{"formula": "Ti2NbAl5", "sg": "I4/mmm", "xc": "r2SCAN", "lattice constant a [Å]": 3.929, "lattice constant c [Å]": 16.42, "density [g/cm³]": 4.239, "mean distance to the nearest neighbour [Å]": 2.761}
{"formula": "SrCu2O3", "sg": "Pmmn", "case": "-3% strain applied along the [001] axis", "xc": "BLYP", "computed band gap [eV]": 0.00}
{"formula": "SiO2", "sg": "Ia-3d", "xc": "PBEsol", "lattice constant a [Å]": 13.58, "density [g/cm³]": 1.914, "mean distance to the nearest neighbour [Å]": 1.617, "shortest distance from O to its first shell of neighbours [Å]": 1.617, "longest distance from O to its first shell of neighbours [Å]": 1.620, "observed": "SiO2 (hexagonal quartz-like): density = 2.65 g/cm³"}
{"formula": "SnPtS2Te2", "sg": "Imm2", "xc": "PET-OMAD-S (machine-learned potential)", "formation energy [eV per atom]": -0.29}
{"formula": "Gd2NiZn3", "sg": "Pmm2", "case": "+0.75% strain applied along the [010] axis", "xc": "PBEsol", "computed band gap [eV]": 0.00}
{"formula": "Mg4HfZrFe2Rh8", "sg": "I4/mmm", "xc": "r2SCAN", "largest spin moment on one atom [μB]": 3.429}
{"formula": "Ca3Ga4Si2", "sg": "C2/m", "xc": "PBEsol", "volume [Å³ per atom]": 21.3}
{"formula": "BaVO3", "sg": "P21/m", "case": "on the lattice of SrVO3", "xc": "HSE06", "largest spin moment on one atom [μB]": 0.980}
{"formula": "V6Al2C", "sg": "Immm", "xc": "SevenNet-0 (machine-learned potential)", "remark": "doubtful; without LO-TO splitting", "highest zone-center phonon frequency [cm⁻¹]": 602}
{"formula": "Al8SiCN4S2", "sg": "Amm2", "case": "-4.5% strain applied along the [100] axis", "xc": "HSE06", "density of states within about 0.4 eV of the Fermi level [states/eV per atom]": 0.062}
{"formula": "Ti3Se5", "sg": "C2/c", "case": "+2.4% uniaxial strain along [010]", "xc": "r2SCAN", "density of states within about 0.4 eV of the Fermi level [states/eV per atom]": 0.690, "energy relative to the unstrained cell [meV/atom]": 3.530, "uniaxial stress, positive in tension [GPa]": 2.437}
{"formula": "C4O2Se4", "sg": "P2_1/c", "case": "+1.5% (010) biaxial strain", "xc": "r2SCAN+D4", "computed band gap [eV]": 2.67}
{"formula": "Au3Cu7", "sg": "C2/m", "case": "+2.4% strain applied along the [100] axis", "xc": "r2SCAN+SOC", "density of states within about 0.2 eV of the Fermi level [states/eV per atom]": 0.277}
{"formula": "zincblende TaN", "sg": "F-43m", "xc": "PBEsol", "computed band gap [eV]": 0.00, "observed": "TaN (ε, hexagonal, P-62m): band gap = 0 eV (a metal, no gap)"}
{"formula": "Cs2CuTe2", "sg": "C2/m", "xc": "OFR2", "density of states within about 0.2 eV of the Fermi level [states/eV per atom]": 0.432}
{"formula": "Pd2AuAgSn4", "sg": "P-3m1", "case": "+1% strain applied along the [0001] axis", "xc": "PBEsol", "remark": "doubtful", "energy relative to the unstrained cell [meV/atom]": 0.417}